First-principles data

Q: What does r²SCAN give for AlO4V in F-43m, no. 216 (+1% (001) biaxial strain) (remark: without LO-TO splitting)?
A: The top zone-centre optical mode is 1048 cm-1.

Task: estimate the HISS result for Al2Co2Ge in P-3m1, no. 164 (remark: without LO-TO splitting).
Answer: top zone-centre optical mode 390 cm-1

Task: estimate the SevenNet-l3i5 (machine-learned potential) result for MgYPdAg in F-43m (remark: without LO-TO splitting).
Answer: top zone-centre optical mode 189 cm-1

Q: What does PET-OMat-S (machine-learned potential) give for CdPb2Se4Sn in R3m, no. 160 (remark: without LO-TO splitting)?
A: The top zone-centre optical mode is 152 cm-1.

Task: estimate the PBEsol0 result for Cs2F5MoO in I4mm, no. 107 (-1.2% (001) biaxial strain) (remark: without LO-TO splitting).
Answer: top zone-centre optical mode 997 cm-1

Q: What does PET-OMAD-S (machine-learned potential) give for Cd4MgSSe4 in Imm2, no. 44 (remark: without LO-TO splitting)?
A: The top zone-centre optical mode is 324 cm-1.

Task: estimate the rVV10 result for Ga2Se3TeTl2 in R3m, no. 160 (+2.4% biaxial (0001) strain at constant perpendicular cell length) (remark: without LO-TO splitting).
Answer: top zone-centre optical mode 246 cm-1

Task: estimate the PBEsol result for BeCd3SeTe3 in R3m, no. 160 (remark: without LO-TO splitting).
Answer: top zone-centre optical mode 476 cm-1